Formula; Space group; System; Method; Remark; Electron effective mass [m_0]
Cd1 S1 Se1 Zn1; P3m1, trigonal; biaxial ε_∥ = +1.5%, (11-20) plane; GLLB-SC; -; 0.14
yttrium orthotantalate (YTaO4); P-4m2, tetragonal; -; WC; doubtful; 0.64
ordered Hf0.5Ti0.5O2; P2_1, monoclinic; +1% [100] uniaxial strain; PBE; doubtful; 4.34
Al1 N3 Sc2; Immm, orthorhombic; biaxial ε_∥ = -0.5%, (001) plane; PBEsol; -; 0.30
B1 In1 N2; R3m, rhombohedral; pressure: 5 GPa; PBEsol; -; 0.19
Mo1 Se2 Te2 W1; P-6m2, hexagonal; -; LDA; -; 0.48
Ag1 Au3 O2; R-3m, rhombohedral; -; PBEsol; -; 0.73
HfZr3Se8; Amm2; -; r²SCAN; -; 0.61